Calculated properties

CuGaSnSe4 in I-4 by r2SCAN+rVV10 → C11 61.6 GPa, C12 31.8 GPa, C13 33.0 GPa, C33 64.5 GPa, C44 32.3 GPa, C66 35.8 GPa
monoclinic Ba₆AsN₂Br₃ in C2/m by r2SCAN+rVV10 → energy offset between the first and second valence bands 0.02 eV
rhombohedral RbTl₂PuI₆ in R3 by r2SCAN+rVV10 → energy above the ground-state hull 51 meV/atom, cohesion energy 2.96 eV atom⁻¹, ρ_calc 5.25 g cm⁻³, DFT+SOC formation energy -1.111 eV atom⁻¹
tetragonal YPd₇Si₂ in I4/mmm by r2SCAN (remark: metallic, and in good metals electrons carry most of the heat) → ratio of bulk to shear moduli (K/G) 3.06, longitudinal elastic wave velocity (vl) 4.97 km s⁻¹, shear wave velocity 2.37 km s⁻¹, average speed of sound 2.66 km s⁻¹, Debye temperature 315 K, glass limit of κ_lat 0.85 W/mK
rhombohedral SrPd₄CuIn₂ in R3̄m by r2SCAN → average Sr Bader charge 1.39 e, average Pd Bader charge -0.65 e, average Cu Bader charge 0.20 e, average In Bader charge 0.51 e
β-NH₄LiSO₄ in Pna2₁ by r2SCAN → magnitude of CQ(N) 0.375 MHz, highest nuclear quadrupole resonance frequency of nitrogen 0.374 MHz, principal EFG component Vzz at the S site -0.54 ×10²¹ V/m², sulfur electric field gradient (EFG) asymmetry parameter 0.67, magnitude of CQ(S) 0.908 MHz, highest nuclear quadrupole resonance frequency of sulfur 0.486 MHz
cubic Rb₂NpCl₆ in Fm3̄m by r2SCAN+rVV10 shifted to the HSE06 gap → static refractive index n(0) 1.71, ion-clamped dielectric constant 2.92, refractive index at 589 nm 1.74, Abbe number (νd) 38, direct absorption onset at α = 1 μm⁻¹ 3.79 eV, calculated onset–gap separation (E_onset − E_gap) 0.20 eV
tetragonal SrMgAlSn₂ in I4̄m2, 119Sn Mössbauer effect by r2SCAN → isomer shift (IS) at the Sn site relative to CaSnO₃ or SnO₂ 2.12 mm/s, quadrupole splitting ΔEQ of Sn 1.47 mm/s, principal EFG component Vzz at the Sn site -16.3 ×10²¹ V/m², tin electric field gradient (EFG) asymmetry parameter 0.76